compound  space group  case  functional  remark  result  experimental value
Sb₄Se₃Te₃  P2/m  -  r²SCAN  doubtful: it includes the strain energy of another functional's geometry  enthalpy of formation -0.18 eV/atom  -
Ga₂Al₂PNSb₂  P2  -  r²SCAN  -  average DOS within approximately ±0.4 eV of the Fermi level 0.185 states/eV per atom; G_Hill 34.96 GPa; modulus of elasticity (Hill average) 91.01 GPa; max. Γ phonon freq. (computed cell) 550.1 cm^-1; Poisson's ratio (Voigt–Reuss–Hill average) 0.301; polycrystalline longitudinal sound velocity 5.112 km s⁻¹  -
Na₃LiS₄  P6̄m2  (112̄0) slab, film 4.3 angstroms in thickness  HSE06@PBE  -  ionization energy 4.56 eV  -
PdIn₂  -  thin film exposing the (010) face, ~7 Å thick ({100} of the parent tetragonal lattice), outermost In replaced by Au  WC  doubtful  average DOS within approximately ±0.2 eV of the Fermi level 0.419 states/eV per atom  -
Ir₂NiSi₆  Immm  -  LDA  -  a-axis lattice constant 3.914 Å; b 5.587 Å; unit cell dimension c 11.81 Å; theoretical density 7.865 g/cm^3; average nearest-neighbour interatomic distance 2.361 Å; separation of the closest pair of atoms 2.332 Å  -
AlAs  -  (110) slab, film 8.0 angstroms in thickness  HSEsol  -  ionization energy 5.89 eV  AlAs (F-43m): ionisation energy 6 eV
Al3NPAs  Imm2  neutral As interstitial, 30-atom cell  HSE06  doubtful  calculated widest DOS gap near the Fermi level E_F 0.797 eV  -
MgCdZn₃S₅  R3m  -  PBEsol  -  enthalpy of formation -0.87 eV/atom  -